Relaxed structures from a DFT study of Si on C's site next to vanadium (V, which isn't a vacancy) on Si's site in SiC (P63mc)

They can include metastable forms and reference structures, such as a clean host or a free molecule. Learned potentials proposed many of the starting structures, and made any amorphous part.

A periodic cell (C199Si200V, charge +1), relaxed in HSE06:
400
Lattice="15.3638 0 0 -7.6819 13.3055 0 0 0 20.1123" pbc="T T T"
Si 0 0 -0.002
Si -1.536 2.661 -0.002
Si 1.535 2.661 -0.002
Si -3.072 5.323 -0.001
Si 0 5.323 -0.001
Si 3.071 5.323 -0.001
Si -4.609 7.984 -0.002
Si -1.536 7.983 -0.001
Si 1.536 7.983 -0.001
Si 4.608 7.984 -0.002
Si -6.146 10.645 -0.002
Si -3.073 10.644 -0.002
Si 0 10.643 -0.001
Si 3.073 10.644 -0.002
Si 6.146 10.645 -0.002
C 0 0 1.884
C 3.071 -0.001 1.883
C 6.145 0.001 1.887
C 9.218 0.001 1.887
C 12.292 -0.001 1.883
C -1.536 2.661 1.884
C 1.536 2.661 1.884
C 4.61 2.661 1.887
C 7.682 2.661 1.887
C 10.754 2.661 1.887
C -3.072 5.323 1.885
C 0 5.323 1.885
C 3.072 5.323 1.885
C 6.146 5.322 1.887
C 9.217 5.322 1.887
C -4.609 7.984 1.884
C -1.536 7.983 1.885
C 1.536 7.983 1.885
C 4.608 7.984 1.884
C 7.682 7.985 1.883
C -6.146 10.645 1.884
C -3.073 10.644 1.884
C 0 10.644 1.885
C 3.073 10.644 1.884
C 6.146 10.645 1.884
Si 0 1.773 2.51
Si 3.07 1.773 2.507
Si 6.146 1.775 2.511
Si 9.217 1.775 2.511
Si 12.294 1.773 2.507
Si -1.536 4.435 2.511
Si 1.535 4.435 2.512
Si 4.607 4.436 2.509
Si 7.682 4.434 2.511
Si 10.757 4.436 2.509
Si -3.072 7.097 2.512
Si 0 7.096 2.512
Si 3.072 7.097 2.512
Si 6.145 7.1 2.507
Si 9.218 7.1 2.507
Si -4.61 9.758 2.51
Si -1.537 9.757 2.512
Si 1.537 9.757 2.512
Si 4.61 9.758 2.51
Si 7.682 9.759 2.511
Si -6.147 12.418 2.511
Si -3.076 12.417 2.507
Si 0 12.416 2.509
Si 3.075 12.417 2.507
Si 6.146 12.418 2.511
C 0 1.773 4.402
C 3.068 1.771 4.399
C 6.146 1.775 4.415
C 9.217 1.775 4.415
C 12.295 1.771 4.399
C -1.536 4.435 4.404
C 1.536 4.435 4.404
C 4.608 4.436 4.403
C 7.682 4.434 4.415
C 10.756 4.436 4.403
C -3.073 7.097 4.404
C 0 7.096 4.404
C 3.073 7.097 4.404
C 6.146 7.102 4.399
C 9.218 7.102 4.399
C -4.611 9.758 4.402
C -1.537 9.757 4.404
C 1.537 9.757 4.404
C 4.61 9.758 4.402
C 7.682 9.759 4.404
C -6.147 12.418 4.404
C -3.078 12.416 4.399
C 0 12.417 4.403
C 3.077 12.416 4.399
C 6.147 12.418 4.404
Si 0 -0.001 5.024
Si -1.533 2.661 5.021
Si 1.533 2.661 5.021
Si 4.598 2.66 5.009
Si 7.682 2.661 5.022
Si 10.766 2.66 5.009
Si -3.07 5.324 5.023
Si 0 5.323 5.024
Si 3.069 5.324 5.023
Si 6.141 5.333 5.009
Si 9.223 5.333 5.009
Si -4.608 7.987 5.021
Si -1.536 7.983 5.024
Si 1.536 7.983 5.024
Si 4.608 7.987 5.021
Si 7.682 7.988 5.022
Si -6.146 10.645 5.024
Si -3.075 10.642 5.021
Si 0 10.641 5.023
Si 3.075 10.642 5.021
Si 6.146 10.645 5.024
Si -4.613 13.303 5.022
Si -1.544 13.296 5.009
Si 1.543 13.296 5.009
Si 4.613 13.303 5.022
C 0 -0.001 6.911
C -1.532 2.659 6.908
C 1.531 2.659 6.908
C 4.587 2.654 6.897
C 10.777 2.654 6.897
C -3.071 5.323 6.911
C 0 5.322 6.911
C 3.071 5.323 6.911
C 6.141 5.345 6.897
C 9.223 5.345 6.897
C -4.609 7.989 6.908
C -1.536 7.983 6.911
C 1.536 7.983 6.911
C 4.609 7.989 6.908
C 7.682 7.987 6.91
C -6.147 10.645 6.911
C -3.078 10.641 6.908
C 0 10.642 6.911
C 3.077 10.641 6.908
C 6.147 10.645 6.911
C -4.612 13.304 6.91
C -1.554 13.29 6.897
C 1.554 13.29 6.897
C 4.612 13.304 6.91
C 7.682 2.661 6.978
Si 7.682 0.798 7.487
Si 1.532 0.886 7.541
Si 4.598 0.881 7.539
Si 10.765 0.881 7.539
Si 13.831 0.886 7.541
Si 0 3.549 7.538
Si 3.053 3.551 7.54
Si 6.068 3.593 7.488
Si 9.296 3.593 7.487
Si 12.311 3.551 7.54
Si -1.533 6.211 7.541
Si 1.533 6.211 7.541
Si 4.596 6.225 7.54
Si 7.682 6.222 7.539
Si 10.767 6.225 7.54
Si -3.072 8.87 7.538
Si 0 8.867 7.541
Si 3.072 8.87 7.538
Si 6.144 8.874 7.541
Si 9.219 8.874 7.541
Si -4.612 11.529 7.541
Si -1.544 11.513 7.54
Si 1.544 11.513 7.54
Si 4.612 11.529 7.541
Si 7.682 11.532 7.541
V 7.682 2.661 9.337
C 7.682 0.761 9.402
C 1.533 0.887 9.433
C 4.604 0.884 9.433
C 10.76 0.884 9.433
C 13.831 0.887 9.433
C 3.05 3.55 9.429
C 12.314 3.55 9.429
C 0 3.551 9.428
C 6.036 3.611 9.402
C 9.327 3.611 9.402
C -1.534 6.211 9.432
C 1.534 6.211 9.432
C 4.596 6.229 9.429
C 7.682 6.216 9.433
C 10.767 6.229 9.429
C -3.07 8.869 9.428
C 0 8.868 9.432
C 3.07 8.869 9.428
C 6.144 8.873 9.433
C 9.219 8.873 9.433
C -4.611 11.529 9.433
C -1.547 11.511 9.429
C 1.547 11.511 9.429
C 4.611 11.529 9.433
C 7.682 11.532 9.434
Si -1.522 2.66 10.057
Si 1.522 2.66 10.057
Si 4.561 2.65 10.068
Si 10.803 2.65 10.068
Si -3.066 5.326 10.057
Si 0 5.324 10.055
Si 3.066 5.326 10.057
Si 6.131 5.369 10.068
Si 9.233 5.37 10.068
Si -4.603 7.997 10.057
Si -1.535 7.983 10.055
Si 1.535 7.983 10.055
Si 4.603 7.997 10.057
Si 7.682 7.997 10.059
Si -6.148 10.646 10.058
Si -3.082 10.633 10.057
Si 0 10.636 10.057
Si 3.081 10.633 10.057
Si 6.148 10.646 10.058
Si -7.682 13.303 10.058
Si -4.621 13.299 10.059
Si -1.57 13.269 10.068
Si 1.57 13.269 10.068
Si 4.621 13.299 10.059
Si 7.682 2.661 11.626
C 0 -0.001 11.943
C -1.514 2.662 11.941
C 1.514 2.662 11.941
C 4.531 2.664 11.945
C 10.832 2.664 11.945
C -3.066 5.326 11.941
C 0 5.325 11.94
C 3.066 5.326 11.941
C 6.104 5.388 11.945
C 9.259 5.388 11.945
C -4.597 8.002 11.941
C -1.535 7.982 11.94
C 1.534 7.982 11.94
C 4.597 8.002 11.941
C 7.682 7.994 11.944
C -6.146 10.645 11.943
C -3.083 10.625 11.941
C 0 10.637 11.941
C 3.083 10.625 11.941
C 6.146 10.645 11.943
C -1.573 13.237 11.945
C 1.573 13.237 11.945
C -4.618 13.3 11.944
C 4.618 13.3 11.944
Si 5.975 1.676 12.605
Si 9.388 1.676 12.605
Si 0 1.772 12.576
Si 3.026 1.772 12.577
Si 12.338 1.772 12.577
Si -1.531 4.436 12.572
Si 1.53 4.436 12.572
Si 4.596 4.443 12.579
Si 10.768 4.443 12.579
Si 7.682 4.632 12.605
Si -3.069 7.101 12.572
Si 0 7.096 12.571
Si 3.069 7.101 12.572
Si 6.124 7.138 12.577
Si 9.24 7.138 12.577
Si -4.611 9.758 12.576
Si -1.539 9.752 12.572
Si 1.538 9.752 12.572
Si 4.611 9.758 12.576
Si 7.682 9.765 12.574
Si -6.152 12.415 12.574
Si -3.099 12.379 12.577
Si 0 12.403 12.579
Si 3.098 12.379 12.577
Si 6.152 12.415 12.574
C 0 1.773 14.466
C 3.063 1.772 14.466
C 6.123 1.761 14.479
C 9.24 1.761 14.479
C 12.3 1.772 14.466
C -1.536 4.435 14.463
C 1.535 4.435 14.463
C 4.609 4.435 14.467
C 10.754 4.435 14.467
C 7.682 4.461 14.479
C -3.073 7.097 14.463
C 0 7.096 14.462
C 3.072 7.097 14.463
C 6.142 7.105 14.466
C 9.221 7.105 14.466
C -4.61 9.758 14.466
C -1.537 9.757 14.463
C 1.537 9.757 14.463
C 4.61 9.758 14.466
C 7.682 9.76 14.465
C -6.148 12.417 14.465
C -3.079 12.412 14.466
C 0 12.419 14.467
C 3.079 12.412 14.466
C 6.148 12.417 14.465
Si 0 0 15.088
Si -1.532 2.662 15.09
Si 1.532 2.662 15.09
Si 4.596 2.662 15.096
Si 7.682 2.661 15.053
Si 10.767 2.662 15.096
Si -3.071 5.324 15.087
Si 0 5.323 15.086
Si 3.07 5.324 15.087
Si 6.139 5.333 15.096
Si 9.225 5.333 15.096
Si -4.606 7.987 15.09
Si -1.536 7.983 15.086
Si 1.535 7.983 15.086
Si 4.606 7.987 15.09
Si 7.682 7.988 15.088
Si -6.146 10.645 15.088
Si -3.074 10.64 15.09
Si 0 10.642 15.087
Si 3.074 10.64 15.09
Si 6.146 10.645 15.088
Si -4.614 13.303 15.088
Si -1.543 13.294 15.096
Si 1.542 13.294 15.096
Si 4.613 13.303 15.088
C 0 0 16.972
C 3.072 0 16.972
C 12.292 0 16.972
C -1.536 2.662 16.974
C 1.535 2.662 16.974
C 4.605 2.662 16.976
C 7.682 2.661 16.952
C 10.758 2.662 16.976
C -3.072 5.323 16.972
C 0 5.323 16.971
C 3.072 5.323 16.972
C 6.143 5.325 16.976
C 9.221 5.325 16.976
C -4.608 7.984 16.974
C -1.536 7.983 16.971
C 1.536 7.983 16.971
C 4.608 7.984 16.974
C 7.682 7.984 16.972
C -6.146 10.645 16.972
C -3.073 10.643 16.974
C 0 10.643 16.972
C 3.072 10.643 16.974
C 6.146 10.645 16.972
C -1.538 13.302 16.976
C 1.537 13.302 16.976
Si 1.535 0.887 17.6
Si 4.607 0.886 17.601
Si 7.682 0.889 17.595
Si 10.756 0.886 17.601
Si 13.828 0.887 17.6
Si 0 3.55 17.601
Si 3.07 3.55 17.603
Si 6.147 3.548 17.595
Si 9.217 3.548 17.595
Si 12.293 3.55 17.603
Si -1.536 6.21 17.6
Si 1.535 6.21 17.6
Si 4.606 6.211 17.603
Si 7.682 6.211 17.601
Si 10.757 6.211 17.603
Si -3.072 8.87 17.601
Si 0 8.869 17.6
Si 3.071 8.87 17.601
Si 6.145 8.871 17.6
Si 9.219 8.871 17.6
Si -4.609 11.531 17.6
Si -1.536 11.529 17.603
Si 1.536 11.529 17.603
Si 4.609 11.531 17.6
Si 7.682 11.532 17.6
C 1.536 0.888 19.491
C 4.609 0.887 19.492
C 7.682 0.889 19.489
C 10.755 0.887 19.492
C 13.828 0.887 19.491
C 0 3.549 19.492
C 3.072 3.549 19.494
C 6.147 3.548 19.489
C 9.217 3.548 19.489
C 12.291 3.549 19.494
C -1.536 6.21 19.491
C 1.536 6.21 19.491
C 4.608 6.209 19.494
C 7.682 6.21 19.492
C 10.755 6.209 19.494
C -3.072 8.87 19.492
C 0 8.87 19.491
C 3.072 8.87 19.492
C 6.145 8.871 19.491
C 9.219 8.871 19.491
C -4.609 11.531 19.491
C -1.536 11.531 19.494
C 1.536 11.531 19.494
C 4.609 11.531 19.491
C 7.682 11.532 19.491
Si 3.071 -0.001 20.109
Si 6.145 0.001 20.11
Si 9.218 0.001 20.11
Si 12.292 -0.001 20.109
Si 4.609 2.661 20.11
Si 7.682 2.661 20.109
Si 10.754 2.661 20.11
Si 6.146 5.322 20.11
Si 9.218 5.322 20.11
Si 7.682 7.985 20.109

A periodic cell (C199Si200V, net moment 1 μB), relaxed in HSE06:
400
Lattice="15.3638 0 0 -7.6819 13.3055 0 0 0 20.1123" pbc="T T T"
Si 6.146 0.001 -0.002
Si -1.536 2.662 -0.002
Si 1.535 2.662 -0.001
Si 4.61 2.661 -0.001
Si -3.072 5.323 0
Si 0 5.323 -0.001
Si 3.071 5.323 0.001
Si 6.146 5.322 -0.001
Si 9.218 5.322 -0.002
Si -4.608 7.984 -0.001
Si -1.536 7.983 -0.001
Si 1.536 7.983 -0.001
Si 4.608 7.984 -0.001
Si -6.146 10.645 -0.002
Si -3.073 10.644 -0.001
Si 0 10.643 0
Si 3.072 10.644 -0.002
C 0 0 1.883
C 3.071 0 1.881
C 6.146 0.001 1.886
C 9.219 0.001 1.885
C 12.293 -0.001 1.88
C -1.535 2.662 1.883
C 1.536 2.662 1.884
C 4.61 2.661 1.887
C 7.682 2.661 1.885
C 10.754 2.661 1.885
C -3.072 5.323 1.885
C 0 5.323 1.885
C 3.072 5.323 1.886
C 6.146 5.322 1.887
C 9.217 5.322 1.886
C -4.608 7.984 1.883
C -1.536 7.983 1.885
C 1.536 7.983 1.885
C 4.608 7.984 1.884
C 7.682 7.985 1.881
C -6.146 10.645 1.883
C -3.073 10.644 1.883
C 0 10.643 1.885
C 3.073 10.643 1.883
C 6.146 10.645 1.883
Si 0 1.773 2.511
Si 3.071 1.773 2.508
Si 6.148 1.776 2.515
Si 9.217 1.775 2.514
Si 12.294 1.772 2.507
Si -1.536 4.435 2.513
Si 1.536 4.435 2.513
Si 4.608 4.436 2.511
Si 7.682 4.433 2.515
Si 10.757 4.436 2.51
Si -3.072 7.097 2.513
Si 0 7.097 2.514
Si 3.072 7.097 2.513
Si 6.146 7.099 2.508
Si 9.218 7.099 2.508
Si -4.61 9.758 2.511
Si -1.537 9.757 2.513
Si 1.537 9.757 2.513
Si 4.61 9.758 2.511
Si 7.682 9.758 2.512
Si -6.146 12.418 2.512
Si -3.075 12.417 2.508
Si 0 12.417 2.51
Si 3.076 12.417 2.507
Si 6.147 12.418 2.511
C 0.001 1.773 4.401
C 3.068 1.771 4.398
C 6.149 1.776 4.414
C 9.218 1.774 4.412
C 12.298 1.77 4.394
C -1.536 4.435 4.404
C 1.536 4.435 4.405
C 4.608 4.436 4.402
C 7.682 4.432 4.414
C 10.757 4.436 4.4
C -3.073 7.097 4.404
C 0 7.096 4.405
C 3.073 7.097 4.405
C 6.146 7.102 4.398
C 9.218 7.103 4.396
C -4.61 9.758 4.402
C -1.537 9.757 4.404
C 1.537 9.757 4.404
C 4.611 9.758 4.402
C 7.682 9.759 4.403
C -6.146 12.418 4.403
C -3.078 12.416 4.396
C 0 12.417 4.4
C 3.08 12.415 4.394
C 6.148 12.417 4.403
Si 0 -0.001 5.025
Si -1.534 2.66 5.022
Si 1.534 2.66 5.023
Si 4.6 2.659 5.011
Si 7.686 2.659 5.045
Si 10.768 2.658 5.01
Si -3.071 5.323 5.025
Si 0 5.323 5.026
Si 3.071 5.323 5.025
Si 6.143 5.332 5.011
Si 9.222 5.333 5.012
Si -4.609 7.986 5.023
Si -1.536 7.983 5.026
Si 1.536 7.984 5.026
Si 4.609 7.986 5.023
Si 7.683 7.987 5.023
Si -6.146 10.645 5.025
Si -3.075 10.643 5.023
Si 0 10.643 5.025
Si 3.076 10.643 5.022
Si 6.147 10.645 5.025
Si -4.611 13.304 5.023
Si -1.543 13.297 5.012
Si 1.546 13.296 5.01
Si 4.613 13.304 5.022
C 0.001 -0.001 6.911
C 3.07 -0.001 6.91
C -1.53 2.659 6.907
C 1.532 2.659 6.907
C 4.586 2.654 6.892
C 10.782 2.652 6.884
C -3.071 5.323 6.911
C 0 5.322 6.911
C 3.071 5.323 6.912
C 6.14 5.346 6.892
C 9.224 5.347 6.888
C -4.608 7.989 6.907
C -1.536 7.984 6.911
C 1.536 7.984 6.911
C 4.609 7.989 6.907
C 7.682 7.986 6.91
C -6.146 10.645 6.911
C -3.077 10.641 6.907
C 0 10.643 6.911
C 3.078 10.641 6.907
C 6.147 10.645 6.911
C -1.555 13.288 6.888
C 1.558 13.286 6.884
C 4.613 13.304 6.909
C 7.691 2.656 6.982
Si 7.685 0.79 7.507
Si 1.534 0.886 7.541
Si 4.606 0.882 7.538
Si 10.76 0.884 7.536
Si 13.83 0.886 7.541
Si 0 3.548 7.539
Si 3.056 3.549 7.542
Si 12.306 3.548 7.541
Si 6.074 3.589 7.49
Si 9.304 3.594 7.507
Si -1.535 6.21 7.541
Si 1.534 6.211 7.542
Si 4.6 6.223 7.542
Si 7.684 6.215 7.538
Si 10.763 6.222 7.542
Si -3.073 8.871 7.539
Si 0 8.869 7.541
Si 3.073 8.871 7.539
Si 6.145 8.873 7.541
Si 9.219 8.873 7.541
Si -4.611 11.53 7.541
Si -1.543 11.519 7.542
Si 1.545 11.519 7.541
Si 4.611 11.53 7.541
Si 7.682 11.532 7.542
C 7.685 0.717 9.359
C 1.533 0.886 9.433
C 4.607 0.885 9.433
C 10.756 0.886 9.431
C 13.83 0.886 9.433
V 7.633 2.69 9.378
C 3.04 3.549 9.431
C 12.319 3.548 9.43
C -0.002 3.551 9.429
C 5.987 3.64 9.386
C 9.367 3.631 9.359
C -1.534 6.211 9.432
C 1.533 6.212 9.432
C 4.592 6.238 9.431
C 7.683 6.212 9.433
C 10.769 6.235 9.431
C -3.071 8.87 9.429
C 0 8.868 9.432
C 3.07 8.871 9.429
C 6.145 8.874 9.433
C 9.219 8.874 9.433
C -4.612 11.529 9.433
C -1.552 11.507 9.431
C 1.551 11.508 9.43
C 4.611 11.53 9.433
C 7.682 11.532 9.434
Si -1.525 2.661 10.056
Si 1.519 2.66 10.057
Si 4.561 2.656 10.066
Si 10.785 2.664 10.059
Si -3.069 5.324 10.053
Si -0.001 5.324 10.054
Si 3.066 5.326 10.055
Si 9.238 5.345 10.059
Si 6.126 5.367 10.066
Si -4.603 7.995 10.056
Si -1.536 7.983 10.053
Si 1.535 7.984 10.054
Si 4.601 7.999 10.057
Si 7.683 7.99 10.057
Si -6.147 10.646 10.056
Si -3.08 10.633 10.056
Si 0 10.64 10.053
Si 3.079 10.635 10.056
Si 6.147 10.646 10.056
Si -4.615 13.302 10.057
Si -1.546 13.277 10.059
Si 1.549 13.279 10.059
Si 4.612 13.304 10.055
Si 7.681 13.304 10.056
Si 7.672 2.667 11.657
C -0.001 -0.001 11.943
C -1.515 2.662 11.942
C 1.512 2.662 11.942
C 4.528 2.663 11.948
C 10.832 2.664 11.945
C -3.067 5.326 11.941
C -0.001 5.325 11.94
C 3.066 5.326 11.942
C 6.103 5.392 11.948
C 9.26 5.391 11.945
C -4.598 8.004 11.941
C -1.535 7.983 11.94
C 1.534 7.983 11.94
C 4.596 8.005 11.942
C 7.681 7.994 11.944
C -6.147 10.646 11.943
C -3.085 10.624 11.941
C 0 10.638 11.941
C 3.083 10.626 11.942
C 6.146 10.646 11.943
C -1.575 13.235 11.945
C 1.573 13.237 11.945
C -4.619 13.301 11.944
C 4.617 13.301 11.944
Si 5.978 1.676 12.613
Si 9.382 1.68 12.603
Si -0.002 1.773 12.575
Si 3.027 1.773 12.575
Si 12.333 1.774 12.573
Si -1.533 4.436 12.569
Si 1.531 4.436 12.57
Si 4.599 4.441 12.578
Si 10.763 4.441 12.576
Si 7.684 4.629 12.613
Si -3.071 7.1 12.569
Si -0.001 7.097 12.569
Si 3.069 7.101 12.57
Si 6.124 7.137 12.575
Si 9.24 7.135 12.573
Si -4.611 9.759 12.574
Si -1.539 9.754 12.569
Si 1.537 9.754 12.569
Si 4.609 9.76 12.575
Si 7.681 9.764 12.572
Si -6.151 12.416 12.572
Si -3.095 12.381 12.573
Si -0.001 12.409 12.576
Si 3.094 12.383 12.573
Si 6.149 12.417 12.572
C -0.001 1.773 14.467
C 3.061 1.773 14.467
C 6.116 1.759 14.491
C 9.241 1.761 14.484
C 12.3 1.773 14.466
C -1.537 4.436 14.463
C 1.535 4.436 14.464
C 4.609 4.435 14.47
C 10.753 4.436 14.469
C 7.681 4.468 14.491
C -3.073 7.098 14.463
C -0.001 7.097 14.462
C 3.072 7.098 14.464
C 6.141 7.108 14.467
C 9.221 7.107 14.466
C -4.611 9.759 14.467
C -1.538 9.757 14.463
C 1.536 9.758 14.463
C 4.609 9.759 14.467
C 7.681 9.761 14.464
C -6.149 12.418 14.464
C -3.08 12.411 14.466
C -0.001 12.42 14.469
C 3.078 12.412 14.466
C 6.147 12.418 14.464
Si -0.001 0 15.086
Si 12.294 -0.001 15.086
Si -1.534 2.662 15.088
Si 1.531 2.662 15.089
Si 4.594 2.661 15.098
Si 7.68 2.663 15.05
Si 10.765 2.662 15.095
Si -3.073 5.323 15.085
Si -0.001 5.323 15.084
Si 3.071 5.324 15.085
Si 6.139 5.335 15.098
Si 9.224 5.335 15.097
Si -4.607 7.987 15.088
Si -1.537 7.984 15.083
Si 1.535 7.984 15.084
Si 4.606 7.988 15.089
Si 7.681 7.989 15.087
Si -6.147 10.645 15.086
Si -3.075 10.641 15.088
Si -0.001 10.644 15.085
Si 3.073 10.642 15.088
Si 6.145 10.646 15.086
Si -4.614 13.304 15.087
Si -1.545 13.295 15.097
Si 1.542 13.296 15.095
C -0.001 0 16.971
C 3.071 0 16.972
C 12.291 0 16.972
C -1.536 2.663 16.973
C 1.534 2.663 16.974
C 4.603 2.663 16.98
C 7.681 2.662 16.953
C 10.759 2.663 16.977
C -3.072 5.324 16.972
C -0.001 5.323 16.97
C 3.071 5.324 16.973
C 6.141 5.327 16.98
C 9.222 5.327 16.979
C -4.608 7.984 16.974
C -1.536 7.984 16.97
C 1.535 7.984 16.97
C 4.607 7.984 16.974
C 7.681 7.985 16.972
C -6.146 10.645 16.972
C -3.073 10.643 16.974
C -0.001 10.643 16.972
C 3.072 10.643 16.973
C 6.145 10.645 16.971
C -1.538 13.301 16.979
C 1.537 13.302 16.977
Si 1.535 0.888 17.599
Si 4.607 0.887 17.602
Si 7.681 0.889 17.595
Si 10.755 0.887 17.6
Si 13.827 0.888 17.599
Si 6.146 3.548 17.595
Si 9.216 3.548 17.595
Si -0.001 3.55 17.6
Si 3.069 3.551 17.604
Si 12.292 3.55 17.603
Si -1.536 6.21 17.599
Si 1.535 6.21 17.599
Si 4.605 6.211 17.604
Si 7.681 6.211 17.602
Si 10.757 6.211 17.604
Si -3.072 8.87 17.6
Si -0.001 8.87 17.599
Si 3.071 8.87 17.6
Si 6.144 8.871 17.599
Si 9.219 8.871 17.599
Si -4.61 11.531 17.599
Si -1.536 11.529 17.604
Si 1.535 11.529 17.603
Si 4.609 11.531 17.599
Si 7.681 11.532 17.599
C 1.536 0.888 19.49
C 4.608 0.887 19.492
C 7.682 0.889 19.489
C 10.755 0.887 19.491
C 13.828 0.888 19.49
C 0 3.55 19.491
C 3.072 3.55 19.495
C 6.146 3.548 19.489
C 9.217 3.548 19.489
C 12.291 3.549 19.493
C -1.536 6.21 19.491
C 1.535 6.21 19.491
C 4.607 6.21 19.495
C 7.682 6.21 19.492
C 10.756 6.21 19.494
C -3.072 8.87 19.491
C 0 8.87 19.491
C 3.071 8.87 19.491
C 6.145 8.871 19.49
C 9.219 8.871 19.491
C -4.609 11.531 19.491
C -1.536 11.531 19.494
C 1.536 11.531 19.493
C 4.609 11.531 19.49
C 7.682 11.532 19.49
Si 0 0 20.11
Si 3.071 0 20.109
Si 9.218 0.001 20.11
Si 12.292 0 20.108
Si 7.682 2.661 20.11
Si 10.754 2.661 20.11
Si 7.682 7.985 20.11
Si 6.145 10.645 20.11
